formula	space group	functional	bulk modulus [GPa]
Li2TaNbO6	R3	PBEsol	89
orthorhombic Cd1 Mg3 S2 Se1 Te1	Pmm2	PET-MAD-S 1.6 (machine-learned potential)	49